Simulation summary

Crystal, Symmetry, Case, Functional, Remark, Result, experiment
TiMgF6, Fm-3m, -, HSE06+BSE, -, binding energy E_bind of the lowest momentum-direct exciton 3.607 eV; excitation energy of the lowest-lying bright excitonic state 4.599 eV; BSE refractive index at 589 nm 1.563, -
orthorhombic tridymite (SiO2), C2221, at 4.5 GPa, HSE06+BSE, -, binding energy E_bind of the lowest momentum-direct exciton 1.277 eV; BSE refractive index at 589 nm 1.620, "SiO2 (amorphous, fused quartz) at ambient pressure: refractive index 1.46 (visible); SiO2 (α-quartz, P3121) at ambient pressure: exciton binding energy 0.6 eV (single crystal, approximate, absorption edge minus first exciton peak)"
BeH2, I-42d, -2.4% uniaxial strain along [100], G0W0+BSE, -, binding energy E_bind of the lowest momentum-direct exciton 0.856 eV; excitation energy of the lowest-lying bright excitonic state 7.989 eV; BSE refractive index at 589 nm 1.805, unstrained BeH2 (phase not stated): refractive index 1.648 (at 589 nm)
Cs3SO4F, P-43m, -, HSE06+BSE, -, binding energy E_bind of the lowest momentum-direct exciton 1.334 eV; BSE refractive index at 589 nm 1.583, -
Cs2LiAlCl6, Fm-3m, +0.75% biaxial strain in the (111) plane, HSE06+BSE, -, binding energy E_bind of the lowest momentum-direct exciton 0.879 eV; BSE refractive index at 589 nm 1.865, -
Na2KBN2, I4/mmm, -, HSE06+BSE, -, binding energy E_bind of the lowest momentum-direct exciton 0.898 eV, -
NO2, P-1, -, HSE06+BSE, -, binding energy E_bind of the lowest momentum-direct exciton 3.953 eV, -
LiO, P-62m, -, HSE06+BSE, -, binding energy E_bind of the lowest momentum-direct exciton 3.288 eV, -
CdB2SiO6, R-3, -, HSE06+BSE, -, binding energy E_bind of the lowest momentum-direct exciton 0.530 eV; excitation energy of the lowest-lying bright excitonic state 5.912 eV; BSE refractive index at 589 nm 1.851, -
HfW2O8, P-3m1, -, HSE06+BSE, -, binding energy E_bind of the lowest momentum-direct exciton 1.352 eV; excitation energy of the lowest-lying bright excitonic state 4.086 eV; BSE refractive index at 589 nm 1.982, -
YRa2SbO6, Fm-3m, -, HSE06+BSE, -, binding energy E_bind of the lowest momentum-direct exciton 0.667 eV; BSE refractive index at 589 nm 2.057, -
beta-HgI2, -, -, HSE06+BSE, -, binding energy E_bind of the lowest momentum-direct exciton 0.802 eV; excitation energy of the lowest-lying bright excitonic state 2.813 eV; BSE refractive index at 589 nm 2.419, "HgI2 (P42/nmc): refractive index 2.5 (at 589 nm); HgI2 (red tetragonal, P42/nmc): exciton binding energy 0.029 eV (single crystal, absorption spectrum exciton series)"
Sr2CN2F2, P-3m1, -, HSE06+BSE, -, binding energy E_bind of the lowest momentum-direct exciton 1.333 eV; BSE refractive index at 589 nm 1.677, -
AlTaO4, Cmmm, on the lattice of GaTaO4, HSE06+BSE, -, binding energy E_bind of the lowest momentum-direct exciton 0.644 eV; BSE refractive index at 589 nm 2.168, -
LaAgF4, P4/mmm, -, HSE06+BSE, doubtful, binding energy E_bind of the lowest momentum-direct exciton 1.597 eV; BSE refractive index at 589 nm 1.584, -
Au2LiNaF8, C2/m, "+3.6% biaxial strain in the (001) plane, other dimensions held", G0W0+BSE, -, binding energy E_bind of the lowest momentum-direct exciton 4.862 eV, -